Simulation summary

Task: estimate the PBEsol result for SiC [P-6m2, #187] (remark: doubtful: it includes the strain energy of another functional's geometry).
Answer: energy relative to the R3m structure 1235 meV/atom

Q: What does PBE give for ZnCdS<sub>2</sub> [P3m1, #156] (remark: doubtful: it includes the strain energy of another functional's geometry)?
A: The energy relative to the R3m structure is 1.70 meV/atom.

Q: What does r2SCAN give for cubic TiPbO<sub>3</sub> [Pm-3m, #221] (remark: doubtful: it includes the strain energy of another functional's geometry)?
A: The energy relative to the R3m structure is 12.76 meV/atom.

Task: estimate the PBEsol result for GeSe [P6<sub>3</sub>mc, #186].
Answer: energy relative to the R3m structure 167.8 meV/atom

Q: What does MS2 give for Cd<sub>2</sub>SeTe [P-4m2, #115]?
A: The energy relative to the R3m structure is -3.42 meV/atom.

Q: What does r2SCAN give for wurtzite ZnS (started as wurtzite) (remark: doubtful: it includes the strain energy of another functional's geometry)?
A: The energy relative to the R3m structure is 1.39 meV/atom.

Q: What does rigid-ion Morse (force field) give for tetragonal TiBaO<sub>3</sub> [P4mm, #99]?
A: The energy relative to the R3m structure is 0.00 meV/atom.